DFT results

Crystal & Symmetry & Theory & Remark & net magnetic moment μ [μB/atom] \\
\hline
CdBeS$_{2}$ & No. 33 & HSE06+D3 & - & 0.0 \\
rock-salt YTe & Fm-3m & r²SCAN & - & 0.0 \\
PbTi$_{2}$O$_{5}$ & No. 59 & r²SCAN+U & - & 0.0 \\
BaLa$_{2}$ZnO$_{5}$ & No. 140 & HSE & - & 0.0 \\
CsCl-type ZrPd & - & LDA & - & 0.0 \\
Sr8Bi11PO38 & P2 & r²SCANh & - & 0.0 \\
LuSiB & P-6m2 & GGA-PBEsol & - & 0.0 \\
LiAgI2 & I-42d & r²SCAN+rVV10 & - & 0.0 \\
C$_{5}$H$_{8}$O$_{5}$N$_{2}$ & No. 2 & r²SCAN+rVV10 & - & 0.0 \\
G-phase Mg$_{6}$Ni$_{16}$Si$_{7}$ & - & r²SCAN & - & 0.0 \\
Pd$_{5}$InP & No. 123 & r²SCAN & - & 0.0 \\
Nd$_{2}$TcN$_{3}$ & No. 71 & r²SCAN & 4f moments left out & 0.0 \\